Computed values

Q: What does r2SCAN give for Y3Mg3N (Fd-3m)?
A: The bulk modulus K is 64 GPa.

Q: What does r²SCAN+rVV10 give for Si2H2S3 (P-421c)?
A: The bulk modulus K is 13 GPa.

Task: estimate the r2SCAN result for Ni7GeSi16 (Fm-3m).
Answer: bulk modulus K 147 GPa

Task: estimate the r2SCAN result for Ba2PtTe (Fm-3m).
Answer: bulk modulus K 40 GPa

Task: estimate the r2SCAN result for CrSi23O48 (C2).
Answer: bulk modulus K 38 GPa

Task: estimate the r²SCAN+U result for CaV3O8 (P2_1/m).
Answer: bulk modulus K 61 GPa

Task: estimate the r²SCAN+rVV10 result for Li2TaO3 (Immm).
Answer: bulk modulus K 161 GPa

Task: estimate the r2SCAN result for ordered Sr0.5Ca0.5UO4 (R-3m).
Answer: bulk modulus K 150 GPa